Computed values

YZrIr4 (F-43m)
functional: r²SCAN
ε_2^inter(3 eV): 14
ε_2^inter(5 eV): 8.4

RbAg2Br4 (P42/mmc)
functional: r²SCAN+rVV10
ε_2^inter(3 eV): 0.24
ε_2^inter(5 eV): 0.81

Au4 Hf1 Zn5 (P4/mmm, no. 123)
functional: r²SCAN
ε_2^inter(3 eV): 13
ε_2^inter(5 eV): 5.0

Au1 Te1 Y2 (Cmcm, no. 63)
functional: r²SCAN+rVV10
ε_2^inter(0.5 eV): 56
ε_2^inter(0.75 eV): 28
ε_2^inter(1 eV): 21
ε_2^inter(1.25 eV): 15
ε_2^inter(1.5 eV): 13
ε_2^inter(2 eV): 9.1

Al1 Sc2 Y1 (P4/mmm, no. 123)
functional: r²SCAN
ε_2^inter(3 eV): 8.8
ε_2^inter(5 eV): 6.2

Ag1 Ca1 Sb1 (P63/mmc, no. 194)
functional: r²SCAN+rVV10
ε_2^inter(0.5 eV): 0.01
ε_2^inter(0.75 eV): 0.54
ε_2^inter(1 eV): 1.9
ε_2^inter(1.25 eV): 2.5
ε_2^inter(1.5 eV): 3.9
ε_2^inter(2 eV): 16

ruthenium monoboride (P63/mmc, no. 194)
functional: r²SCAN
ε_2^inter(0.5 eV): 0.68
ε_2^inter(0.75 eV): 0.86
ε_2^inter(1 eV): 1.7
ε_2^inter(1.25 eV): 2.1
ε_2^inter(1.5 eV): 2.7
ε_2^inter(2 eV): 10

Hf5 Ir1 Ni2 (I4/mcm, no. 140)
functional: r²SCAN
ε_2^inter(3 eV): 16
ε_2^inter(5 eV): 9.6

cubic Laves phase ytterbium dialuminide
functional: r²SCAN
ε_2^inter(3 eV): 14
ε_2^inter(5 eV): 5.9

Ba2Rh5As4 (Fmmm)
functional: r²SCAN
ε_2^inter(3 eV): 10
ε_2^inter(5 eV): 6.0

PdPt3Ge4 (Pm)
functional: r²SCAN
ε_2^inter(3 eV): 16
ε_2^inter(5 eV): 11

Ti8RhCu3 (P4/mmm)
functional: r²SCAN
ε_2^inter(0.5 eV): 68
ε_2^inter(0.75 eV): 47
ε_2^inter(1 eV): 44
ε_2^inter(1.25 eV): 36
ε_2^inter(1.5 eV): 31
ε_2^inter(2 eV): 28